cubic diamond (C), Ce_C center | r²SCAN with HSE06 band edges (remark: not checked against measurements) | highest stable charge: 2 e | lowest stable charge: -1 e
w-AgI with a 180° domain wall on (31-40), IDB* with kinks 3.5 u.c. apart, migration step = shift of the existing kinks | r²SCAN+rVV10 (remark: not checked against measurements; a lower form on the path isn't counted) | wall energy: -2.9 mJ/m² | barrier for the whole wall to move one step: 17.4 mJ/m²
NiAl [Pm-3m], randomly placed Ni atoms on Al sites, 12% of Al sites, equivalent to 6.1 per 100 total lattice sites, no thermal vibrations, isotropic average | r²SCAN + Kubo-Greenwood on PBEsol geometries (remark: not checked against measurements) | residual resistivity: 18.9 μΩ cm | residual resistivity per defect concentration: 3.1 μΩ cm per % of sites
adsorbed CCHCHCCHCC on Rh(211) | rev-vdW-DF2 (remark: this method missed its lab check) | formation energy (against CH4(g) and H2(g)): 7.07 eV
gaseous OsI4, name: osmium tetraiodide | ωB97M-V//ωB97X-D3(BJ) (remark: the ion may have a lower form) | change in the cation's energy on relaxing from the neutral's geometry: 0.01 eV
elementary step BH₂F* + * → BH₂* + F* on Mo(321) | rev-vdW-DF2 (remark: this method missed its lab check) | activation barrier from the adsorbed reactant: 0.25 eV | energy of the transition state relative to the gas-phase reactant: -1.75 eV
amorphous In-Ga-Zn oxide (In:Ga:Zn = 3:1:1), In atom (bonded to 5 O; 3.63 Å from the defect) at an O vacancy (charge +2; the missing O was bonded to 3 In; nearest metals In at 2.2 Å, In at 2.2 Å, In at 2.7 Å, In at 3.4 Å and In at 3.6 Å) | r2SCAN meta-GGA (remark: not checked against measurements; a learned potential made the glass; includes a lasting rearrangement of the glass; without the cell's charged background, about 0.2 eV higher per unit of positive charge; with the core hole its sign may differ) | initial-state In 1s binding-energy shift (relative to its element's mean in the defect-free film): 0.21 eV | initial-state In 1s binding-energy shift (relative to the same atom without the defect): 0.03 eV
reaction Co(iPr-amd)* + H* → Co* + HiPr-amd* on Si-terminated CoSi2(111), HiPr-amd: N,N'-diisopropylacetamidine, iPr-amd: N,N'-diisopropylacetamidinate | rev-vdW-DF2 (remark: this method puts whole depositions too far uphill) | reaction energy (each species adsorbed separately): 0.57 eV